ωB97M-V without VV10//ωB97X-D3(BJ) run on gaseous AuMe3(PMe3), name: trimethyl(trimethylphosphine)gold (remark: not checked against measurements) finished: mean electronic polarisability at zero frequency = 21.9 Å^3
optB88-vdW//r²SCAN+rVV10 run on bare Co(0001), reaction Hf(NMe2)4 → C8H23HfN4* + H* (by C-H scission; Hf(NMe2)4 = tetrakis(dimethylamido)hafnium) at a full inhibitor layer of acetylacetone (enol) (bound by Hacac → C5H7O2* + ½ H2; 2.7 per nm²), 1.47 nm² cell (remark: not checked against measurements; from a constrained structure, not a true saddle; the inhibitors move aside, over an unknown barrier) finished: TS energy relative to separated reactants = 0.48 eV, ΔE‡ (from the adsorbed state) = 1.38 eV
DFT-r2SCAN run on wurtzite zinc monoxide, Vac_Zn-Al_Zn associate, most favourable atomic arrangement for each defect charge (remark: not checked against measurements) finished: ΔV_rel (q = -1, E_F = E_V) = -4.1 Å^3, Ω_rel for q = -1 with E_F at the conduction-band minimum = -5.7 Å^3, formation energy shift per percent of tensile biaxial (001) strain, q = -1, at E_F = E_V = 21 meV/%, rate of change of the formation energy with uniaxial-stress tensile strain along [100], q = -1, Fermi energy at the valence band edge, lowest value over orientations = -3 meV/%, max. dE_f/dε over orientations (uniaxial stress ∥ [100], tensile ε > 0, q = -1, E_F = E_VBM) = 12 meV/%
transition-state theory on r²SCAN+rVV10 run on amorphous Si40O40N18C10H14 cell representing SiOCN with 11 at.% H, reaction Si-C + HF → Si-F + H-C of one molecule with one Si-C bond, representative scissile bond of 1.84 Å, attacked Si center bearing 1 O and 3 C, departing C bearing 2 H and 2 Si, angled 105°, 109° and 114° from that bond (remark: not checked against measurements; the glass is a bond-switching model; may be several orders of magnitude too high; no tunnelling or back reaction) finished: log10 of the rate constant in s⁻¹ from the pre-reaction complex at 25 °C = -1.9, log10 of the number of reactions per bond per second at 25 °C when equilibrated with the gas at 1 bar = -19.5
PBE0-D3(BJ) run on gas-phase reaction Y(NMe2)3 → YH(NMe2)2 + MeN=CH2 (remark: not checked against measurements) finished: ΔH(298 K) of reaction = 197.0 kJ/mol, reaction entropy at a temperature of 298 K and a pressure of 1 bar = 170 J/(mol K)
PBE0-D3(BJ)/SMD//B3LYP-D4 with no outer waters run on aqueous conversion of [Zn(HCO3)(OH)(H2O)3] (trigonal bipyramidal, singlet, ligand bound by 1 O, protonated at O) to [Zn(CO3)(H2O)3] (trigonal bipyramidal, singlet, ligand bound by 2 O), balanced by liquid water; ligand, in any protonation state: carbonate (remark: not checked against measurements) finished: Gibbs energy change under standard-state conditions at 25 °C = 1.7 kJ/mol
r²SCAN + spin-orbit coupling run on Hg3NbF6 (P-31m), r2SCAN structure (remark: without dispersion, so weakly bound layers or chains may lie too far apart) finished: Sharvin conductance per unit area through the (0001) plane = 0.00453 ×10¹⁵ S/m², Sharvin conductance per unit area through the (10-10) plane = 0.390 ×10¹⁵ S/m², Sharvin conductance per unit area through the (11-20) plane = 0.385 ×10¹⁵ S/m², Sharvin conductance per unit area through the (10-11) plane = 0.336 ×10¹⁵ S/m²
ωB97X-D3(BJ) run on gaseous SH(NEt2), name: (diethylamido)hydridosulfur finished: Hirshfeld atomic charge of S = 0.00 e, Hirshfeld charge of the monatomic H ligand on the S center = 0.04 e, total Hirshfeld charge of the N(C2H5)2 fragment = -0.04 e
r²SCAN+rVV10 run on clean (-111) face of HfO2 in the monoclinic phase, S atom (in C2H5S; bonded to C, and to Hf of the surface; accepting an H bond from O) of reacted EtSH (split into C2H5S (on Hf) and H (on O)), 0.76 nm⁻² coverage (remark: other products may be lower) finished: S–C bond length = 1.83 Å, S(adsorbate)-Hf(surface) bond distance = 2.56 Å, H···acceptor distance of the hydrogen bond accepted from O = 2.54 Å, height relative to the topmost heavy atom of the surface before adsorption = 1.0 Å
DFT-r2SCAN run on amorphous mixed oxide of indium, gallium and zinc in the atomic proportions 1:4:1, O atom (bonded to 1 In, 1 Ga and 1 Zn; 2.48 Å from the defect) at an O vacancy holding one H (charge -1; as H on metal; the missing O was bonded to 3 Ga; nearest metals Ga at 1.5 Å, Ga at 1.6 Å, Ga at 2.1 Å, Ga at 2.7 Å and Ga at 3.4 Å) (remark: such values missed their lab check; a learned potential made the glass; metals trap two of the electrons, and in HSE06 such forms are almost never as stable as charge +1) finished: C_Q (e²qQ/h) of ¹⁷O = 4.90 MHz, quadrupolar asymmetry = 0.42
RPBE//r²SCAN+rVV10 run on a-SiO2 (4.1 OH/nm²), reaction O-H* + Si2H6 → O-SiH2(SiH3)* + H2 (first ligand exchange), simulation cell of area 1.45 nm² (remark: not checked against measurements; one patch of a glass that a learned potential made) finished: pre-reaction adsorption energy (negative = energetically favorable) = 0.18 eV, energy of the separated products relative to the separated reactants = -0.25 eV, reaction energy ΔE at the best site sampled, with reactants and products at infinite separation = -0.48 eV, reaction energy from isolated reactants to adsorbed products (before desorption) = -0.24 eV, desorption energy of the gas-phase product = -0.01 eV
PBE0-D3(BJ) run on gas-phase reaction SiH3N(C(CH3)(NCH(CH3)2))(CH(CH3)2) → SiHN(C(CH3)(NCH(CH3)2))(CH(CH3)2) + H2 finished: absolute value of the TS imaginary frequency = 1226 cm⁻¹, shortest Si-H distance in the transition state (breaking bond) = 1.521 Å, longest Si-H distance in the transition state (breaking bond) = 1.788 Å, transition-state H–H distance for the bond being formed = 1.191 Å
RPBE//rev-vdW-DF2 run on CH3C(CH3)C(CH3)CH3 on Ru/Si-terminated RuSi(110) (CsCl prototype) (remark: the same calculation in rev-vdW-DF2 missed its lab check) finished: adsorption energy E_ads (negative = bound) = 0.79 eV, formation energy with CH4(g) and H2(g) as reference states = 6.02 eV
harmonic transition-state theory on r²SCAN+rVV10//rev-vdW-DF2 run on CCHCHCHCC* dissociation into CCHCHCHC* and C* on Ir(111) (remark: the same calculation in rev-vdW-DF2 missed its lab check on barriers) finished: log10 k_f(200 °C) in s⁻¹ = 3.8, log10 k_f(300 °C) in s⁻¹ = 5.5, log10 k_f(400 °C) in s⁻¹ = 6.6, log10 of the backward rate constant in site⁻¹ s⁻¹ at 300 °C and unit coverages = -1.8
r²SCAN-D4/SMD//B3LYP-D4 run on aqueous oxidation of the Si-Si bond of SiH3-SiH3 (a cluster model of silicon) by H2O2 with NH3, 1 mol dm⁻³ preassociated etchant, 3 further water molecules treated explicitly, oxidation in more than one elementary step (remark: this method missed its lab check; the change with temperature is unreliable) finished: common logarithm of the transition-state theory (TST) rate per bond per second with 1 molar pre-associated etchant at 80 °C = 3.4
DFT-HSE06 run on an O vacancy with added 2 H near the interface of amorphous Al2O3 on amorphous InGa3Zn2O8, 5.2 Å into the amorphous Al2O3 from interface 1 (remark: one site in one model; the passivant doesn't stay bonded at the defect) finished: total spin magnetization in charge state +3 = 1 μ_B, largest Hirshfeld-projected spin on any one atom, an Al atom, charge state +3 = 0.29 μ_B
binary-encounter-Bethe (BEB) theory on Hartree-Fock orbitals with an ωB97M-V threshold run on gaseous SiEt, name: ethylsilicon (remark: not checked against measurements) finished: total electron-impact ionization cross section Q_ion(8 eV) = 0.337 Å², total electron-impact ionization cross section Q_ion(10 eV) = 0.946 Å², total electron-impact ionization cross section Q_ion(12 eV) = 1.74 Å², total electron-impact ionization cross section Q_ion(15 eV) = 2.88 Å², total electron-impact ionization cross section Q_ion(20 eV) = 5.08 Å², total electron-impact ionization cross section Q_ion(30 eV) = 7.89 Å²
DFT-r2SCAN run on amorphous mixed oxide of indium, gallium and zinc in the atomic proportions 3:1:2, O atom (bonded to 3 In and 1 Zn; to 2 In and 2 Zn without the defect; 3.19 Å from the defect) at interstitial H (charge -1; as a hydroxyl; nearest metals Zn at 2.4 Å, Zn at 2.4 Å, In at 2.6 Å, In at 2.7 Å and In at 2.9 Å) (remark: such values missed their lab check; a learned potential made the glass; the structure isn't a minimum in HSE06; it may ionize in a larger cell; metals trap two of the electrons, and in HSE06 such forms are almost never as stable as charge +1; includes a lasting rearrangement of the glass) finished: C_Q (e²qQ/h) of ¹⁷O = 2.24 MHz, quadrupolar asymmetry = 0.48
DFT-HSE06 run on GaN:As (wurtzite, 2.08% of anion sites substituted), unstrained Ga48N47As supercell (remark: not checked against measurements) finished: kt² = 1.4 %
DFT-HSE06 run on SiO2 on Si(001) under 1.5% biaxial tension, Si dangling bond (backed by three Si, a centre of the Pb family) near the interface, 0.9 Å into the Si from interface 1 (remark: one site in one model) finished: total spin magnetization in charge state -1 = 0.00 μ_B, length of the shortest bond formed by the Si atom, with Si, in the -1 charge state = 2.313 Å, partial charge of the silicon atom from intrinsic atomic orbitals, charge state -1 = -0.33 e
r²SCAN+rVV10 run on layered hexagonal Al0.75Sc0.25N with Zr donors on 6.25% of the cation sublattice and compensating metal-site vacancies on 2.08% of it, flat layers imposed, fully relaxed, single Al32Sc12Zr3N48 SQS (remark: not checked against measurements) finished: cell parameter a = 3.426 Å, cell length c = 4.305 Å
r²SCAN+rVV10 run on an adatom of Au on free-standing monolayer SnS (puckered) (remark: not checked against measurements) finished: defect formation energy in the neutral charge state, with the Au chemical potential set by fcc Au = 1.91 eV
DFT-r2SCAN run on amorphous In-Ga-Zn oxide (In:Ga:Zn = 2:1:1), In atom (bonded to 5 O; 3.65 Å from the defect) at an O vacancy holding one H (charge +1; as H on metal; the missing O was bonded to 1 In and 2 Ga; nearest metals Ga at 1.8 Å, In at 2.0 Å, Ga at 2.7 Å, Zn at 3.2 Å and In at 3.3 Å) (remark: not checked against measurements; a learned potential made the glass; without the cell's charged background, about 0.2 eV higher per unit of positive charge; with the core hole its sign may differ) finished: initial-state chemical shift of the In 1s binding energy from its mean in the defect-free film = 0.05 eV, In 1s BE shift (initial state only, same atom, defective minus pristine) = -0.17 eV
r²SCAN + Landauer transport run on hcp Ru(0001) / 4 atomic planes of W2N (fcc metal with ordered N in half of its octahedral holes)(001) / hcp Ru(0001) junction, layers given from bottom to top, coincidence supercell of 15:5:15 surface cells, strain ≤ 2.4%, close-packed directions rotated by 4° then 4° from one crystal to the next (remark: this method missed its lab check on sharp joins of pure metals; an idealized interface; a layer is distorted or partly rebuilt; a lower structure may exist) finished: area-normalized resistance = 2.56 fΩ m², mean reflection coefficient for electrons = 81.3 %, conductance per area from the Landauer formula = 0.3170 ×10¹⁵ S/m²